DFT results

α-aluminum(III) oxide (space group R-3c, no. 167), substitutional C impurity at the O site (C_O), charge -1, spin 1/2, about C2 symmetry, nucleus: O with 4 Al at 1.80 to 2.09 Å, 2.64 Å from the atom with the most spin, mean of 2 alike
functional: r2SCAN on HSE06 geometries
remark: in a test radical the isotropic part was over 25% off the all-electron value
¹⁷O Fermi contact term: -1.35 MHz
A_dip(¹⁷O) (A∥ = A_iso + 2A_dip): -1.33 MHz

ZnEt2 adsorbed on bare InP(110), coverage 0.68 per nm², intact
functional: r2SCAN+rVV10
closest bonding distance of adsorbate Zn to surface In: 3.03 Å
closest bonding distance of adsorbate C to surface In: 2.45 Å
closest bonding distance of adsorbate Zn to surface P: 2.44 Å
largest Δd(Zn-C) on adsorption: 0.206 Å
largest Δd(C-H) on adsorption: 0.013 Å

gas-phase reaction [Al(OiPr)3]2 → 2 Al(OiPr)3
functional: ωB97M-V//PBE0-D3(BJ)
remark: not checked against measurements
enthalpy change of dissociation at 298 K: 290.8 kJ/mol
reaction free energy at 298 K and 1 bar: 227 kJ/mol
reaction free energy at 500 K and 1 bar: 183 kJ/mol
reaction free energy at 700 K and 1 bar: 141 kJ/mol

isolated neutral C–Kr diatomic system, lowest electronic state found, relative to the separated-atom limit
functional: scalar-relativistic Hartree-Fock
remark: not checked against measurements
V(r = 0.4 Å): 914.0 eV
V(r = 0.45 Å): 662.3 eV
V(r = 0.5 Å): 492.3 eV
V(r = 0.6 Å): 291.7 eV
V(r = 0.7 Å): 183.9 eV
V(r = 0.8 Å): 117.5 eV